Computed values

Within r²SCAN, a (101̄1) slab of Co4 Ga1 Mn2 Si1 in R3̄m (terminated by Co over Ga and, on the other side, terminated by Mn over Co and Si) is found to have an average surface formation energy of 2.44 J/m^2 and a tensile surface stress averaged over both faces and all in-plane directions of 2.1 N/m. The (111) surface of P2Te2O9 in Cc (ending in half a plane of O over half a plane of O and O and, on the other side, ending in half a plane of O over half a plane of O and Te) was studied in r²SCAN, where its average surface formation energy equals 0.59 J/m^2 and its tensile surface stress averaged over both faces and all in-plane directions equals 0.0 N/m. A (1 0 0) slab of Fe3 Mg1 O12 Sr4 in Im3̄m (terminated by O over Sr₄O₂ and, on the other side, terminated by MgFe₃O₈ over O) was studied in r²SCAN, where its average surface formation energy equals 1.16 J/m^2 and its tensile surface stress averaged over both faces and all in-plane directions equals 2.3 N/m. Within r²SCAN, the (11-20) surface of PKU-5 (Al4B6O15) (ending in B over O and, on the other side, ending in O over B) is found to have an average surface formation energy of 1.47 J/m^2, an E_SS − E_V (filled surface states) of 1.58 eV, an unoccupied surface-state position below the conduction band edge of 0.78 eV and a tensile surface stress averaged over both faces and all in-plane directions of -0.6 N/m. A (101̄0) slab of Ba1 Ir1 O6 Sb1 in P312 (terminated by Sb over 2 O and, on the other side, terminated by BaO₂ over Ir) was studied in r²SCAN, where its average surface formation energy equals 1.01 J/m^2, its unoccupied surface-state position below the conduction band edge equals 0.19 eV and its tensile surface stress averaged over both faces and all in-plane directions equals 0.4 N/m. Within r²SCAN, a (0 0 1) slab of Ba₂DyCu₃O₇ (Dy-123) in Pmmm (terminated by Ba over O and, on the other side, terminated by Cu over 2 O) is found to have an average surface formation energy of 0.77 J/m^2 and a tensile surface stress averaged over both faces and all in-plane directions of 1.6 N/m. Within r²SCAN, the (11-3) surface of CdZnS2 in Cm (ending in CdZnS2 over CdZnS2) is found to have an average surface formation energy of 0.49 J/m^2 and a tensile surface stress averaged over both faces and all in-plane directions of 0.1 N/m. The (100) surface of InAlN2 in Pmc21 (ending in AlN over InN and, on the other side, ending in InN over AlN) was studied in r²SCAN, where its average surface formation energy equals 1.83 J/m^2, its unoccupied surface-state position below the conduction band edge equals 0.16 eV and its tensile surface stress averaged over both faces and all in-plane directions equals -0.5 N/m. A (1 0 0) slab of Ga2 Mg1 Sc1 in P4/mmm (terminated by ScGa over MgGa and, on the other side, terminated by MgGa over ScGa) was studied in r²SCAN, where its average surface formation energy equals 1.12 J/m^2 and its tensile surface stress averaged over both faces and all in-plane directions equals 1.9 N/m. Within r²SCAN, a (1 0 1) slab of P2 Rh5 Sc2 in P4/mmm (terminated by a half-occupied layer of Rh over Sc, P, 2 Rh and ScRh and, on the other side, terminated by P over a half-occupied layer of Rh and ScRh) is found to have an average surface formation energy of 2.12 J/m^2 and a tensile surface stress averaged over both faces and all in-plane directions of 1.5 N/m. A (3 1 0) slab of B2 Co5 Ti3 in P4/mbm (terminated by Ti₂Co₂B₂ over Ti and, on the other side, terminated by Ti over Ti and CoB) was studied in r²SCAN, where its average surface formation energy equals 2.95 J/m^2 and its tensile surface stress averaged over both faces and all in-plane directions equals 2.1 N/m. Within r²SCAN, a (1 0 2) slab of B1 Cu2 In1 Se4 in I4̄ (terminated by a half-occupied layer of Se over Se and Cu₂InBSe₂ and, on the other side, terminated by a half-occupied layer of Se over Cu₂InBSe₂) is found to have an average surface formation energy of 0.45 J/m^2, an E_SS − E_V (filled surface states) of 0.23 eV and a tensile surface stress averaged over both faces and all in-plane directions of 0.3 N/m. Within r²SCAN, a (101̄0) slab of B1 Co4 La1 in P6/mmm (terminated by a half-occupied layer of La₂Co₂ over CoB) is found to have an average surface formation energy of 1.66 J/m^2 and a tensile surface stress averaged over both faces and all in-plane directions of 2.1 N/m. The (100) surface of Ca3Ir4Ge4 in I-43m (ending in half a plane of Ca over 2 Ir) was studied in r²SCAN, where its average surface formation energy equals 1.38 J/m^2 and its tensile surface stress averaged over both faces and all in-plane directions equals 0.3 N/m. A (1 1 1) slab of antiperovskite manganese nickel nitride (terminated by Mn₃Ni over N and, on the other side, terminated by N over Mn₃Ni) was studied in r²SCAN, where its average surface formation energy equals 1.85 J/m^2 and its tensile surface stress averaged over both faces and all in-plane directions equals 0.9 N/m. A (101̄1) slab of Ga1 Mg2 Ni3 in R3̄m (terminated by Ni₂Ga over Mg and, on the other side, terminated by Mg over Ni) was studied in r²SCAN, where its average surface formation energy equals 1.70 J/m^2 and its tensile surface stress averaged over both faces and all in-plane directions equals 0.9 N/m. A (1 0 0) slab of Al1 Ho2 in Pnma (terminated by Ho over Al and, on the other side, terminated by Ho over Ho) was studied in r²SCAN, where its average surface formation energy equals 1.27 J/m^2 and its tensile surface stress averaged over both faces and all in-plane directions equals 1.1 N/m. Within r²SCAN, a (0 1 1) slab of Ag2 Ge1 In1 Sr1 in Imm2 (terminated by a half-occupied layer of Sr over Ag and, on the other side, terminated by a half-occupied layer of Sr over In) is found to have an average surface formation energy of 0.90 J/m^2 and a tensile surface stress averaged over both faces and all in-plane directions of 0.1 N/m. Within r²SCAN, a (1 1 1) slab of Rh1 Sc1 Te1 in F4̄3m (terminated by a half-occupied layer of Te over Rh and, on the other side, terminated by a half-occupied layer of Te over Sc) is found to have an average surface formation energy of 1.39 J/m^2 and a tensile surface stress averaged over both faces and all in-plane directions of 1.2 N/m. Within r²SCAN, the (211) surface of EuFe4P12 in Im-3 (ending in P over EuFe2 and, on the other side, ending in P over P and P) is found to have an average surface formation energy of 1.71 J/m^2 and a tensile surface stress averaged over both faces and all in-plane directions of -0.3 N/m. Within r²SCAN, a (0 0 1) slab of Ca2 Ge4 Pd1 Pt3 in P4̄m2 (terminated by Ge over PdPt and, on the other side, terminated by Ca over Pt) is found to have an average surface formation energy of 1.12 J/m^2 and a tensile surface stress averaged over both faces and all in-plane directions of -0.4 N/m. Within r²SCAN, a (1 1 1) slab of half-Heusler MgPdSb (terminated by Sb over Pd and, on the other side, terminated by Mg over Pd) is found to have an average surface formation energy of 0.91 J/m^2 and a tensile surface stress averaged over both faces and all in-plane directions of -1.1 N/m. Within r²SCAN, a (0 0 1) slab of Mg1 Pd5 in Cmmm (terminated by MgPd₂ over 3 Pd and, on the other side, terminated by 3 Pd over MgPd₂) is found to have an average surface formation energy of 1.65 J/m^2 and a tensile surface stress averaged over both faces and all in-plane directions of 1.8 N/m. Within r²SCAN, a (0001) slab of Al13 La16 in P6̄2m (terminated by 3 La over Al and, on the other side, terminated by La₃Al₂ over 3 La) is found to have an average surface formation energy of 0.91 J/m^2 and a tensile surface stress averaged over both faces and all in-plane directions of 1.1 N/m. A (101̄0) slab of Al2 C2 Nb1 Ti3 in P3m1 (terminated by Al (out of Ti₂Al) over TiNb (out of TiNbAl) and 2 C and, on the other side, terminated by Al (out of TiNbAl) over 2 Ti (out of Ti₂Al) and 2 C) was studied in r²SCAN, where its average surface formation energy equals 2.11 J/m^2 and its tensile surface stress averaged over both faces and all in-plane directions equals 1.3 N/m. A (1 0 0) slab of Ce4 S22 Tm11 in C2/m (terminated by S over Tm and, on the other side, terminated by S over Tm and S) was studied in r²SCAN, where its average surface formation energy equals 0.97 J/m^2 and its tensile surface stress averaged over both faces and all in-plane directions equals 0.1 N/m. A (1 0 0) slab of Co7 Fe9 in Pm3̄m (terminated by 4 Co over 4 Fe and, on the other side, terminated by 4 Fe over FeCo₃) was studied in r²SCAN, where its average surface formation energy equals 3.02 J/m^2 and its tensile surface stress averaged over both faces and all in-plane directions equals 2.7 N/m. Within r2SCAN+rVV10, a (1 0 1) slab of ordered InSb₀.₅As₀.₅ in I4̄2d (terminated by a half-occupied layer of Sb over In) is found to have an average surface formation energy of 0.75 J/m^2 and a tensile surface stress averaged over both faces and all in-plane directions of 1.1 N/m. Within r²SCAN, a (0 0 1) slab of Ba1 In3 Rh1 in Cmmm (terminated by Ba₂Rh₂In over 5 In and, on the other side, terminated by 5 In over Ba₂Rh₂In) is found to have an average surface formation energy of 0.97 J/m^2 and a tensile surface stress averaged over both faces and all in-plane directions of 1.2 N/m. Within r²SCAN, the (100) surface of A15 V3Ir in Pm-3n (ending in half a plane of V over V2Ir) is found to have an average surface formation energy of 3.21 J/m^2 and a tensile surface stress averaged over both faces and all in-plane directions of 3.1 N/m. Within r²SCAN, a (0 1 0) slab of Bi1 Fe1 O1 Te2 in P1 (terminated by Te over Te and 2 Fe and, on the other side, terminated by O over 2 Bi) is found to have an average surface formation energy of 0.40 J/m^2 and a tensile surface stress averaged over both faces and all in-plane directions of 0.4 N/m. A (1 1 1̄) slab of Ba2 Ir1 O6 Sr1 in C2/m (terminated by O over 2 Ba and, on the other side, terminated by O over SrIrO₂) was studied in r²SCAN, where its average surface formation energy equals 0.96 J/m^2, its E_SS − E_V (filled surface states) equals 0.18 eV and its tensile surface stress averaged over both faces and all in-plane directions equals 0.5 N/m.